Q: What does HSE06 give for the (Ti_Hf + Hᵢ) complex in HfO₂ (Pca2₁) (charge -3, spin 1, about C1 symmetry, nucleus: Ti with 7 O at 2.18 to 2.41 Å, part of the defect and with the most spin) (remark: the electron may be partly the host's own)?
A: The Voronoi spin population of the atom is 1.682 electrons, the s-orbital spin population in the atom's PAW sphere is 0.008 electrons, the net p-electron spin within the atom's projector augmented-wave sphere is 0.010 electrons and the integrated d spin density inside the atomic PAW sphere is 1.583 electrons.